At the PBEsol level, Ge-doped polar orthorhombic ZrO2 (Pca2₁) with Ge on 3.12% of cation sites (at zero stress, one Zr31GeO64 SQS realization, spatially uniform switching, roles of polar and spacer layers exchanged) (remark: not checked against measurements) shows a switching barrier of 28.3 meV per formula unit, an energy of the reversed state relative to the start, with the dopants left in place of 0.0 meV per formula unit and a spontaneous polarization (half the charge switched along c) of 50.0 μC/cm².
At the HSE06 level, the point defect Cd_Si in beta-Si3N4 in P6_3/m (M_tot = 1 μ_B at q = -1, M_tot = 0 μ_B at q = -2) (remark: such values missed their lab check) shows a relaxation energy (charge -1, from the geometry of charge -2) of 0.72 eV, a Huang Rhys factor (charge -1, from the geometry of charge -2) of 12, an effective phonon energy (charge -1, along the -1/-2 configuration coordinate) of 49 meV, a relaxation energy (charge -2, from the geometry of charge -1) of 0.86 eV, a Huang Rhys factor (charge -2, from the geometry of charge -1) of 13 and an effective phonon energy (charge -2, along the -1/-2 configuration coordinate) of 57 meV.